DFT results

Formula & Symmetry & Theory & Result \\
\hline
Ba4Ag3AuSb4 & C2 & PBEsol & near-Fermi-level density of states (DOS, window half-width ≈ 0.4 eV) 0.251 states/eV per atom; enthalpy of mixing ΔH$_{mix}$ from the I41md end members BaAgSb and BaAuSb 0.801 meV/atom \\
SnGe4C7 & P3m1 & HSE06 & near-Fermi-level density of states (DOS, window half-width ≈ 0.4 eV) 0.138 states/eV per atom \\